Computed values

NbO6Sr2Ti in P4/mmm (under uniaxial strain of -1% in the [001] direction) was studied in r2SCAN+SOC, where its density of states within about 0.2 eV of the Fermi level equals 0.208 states/eV per atom.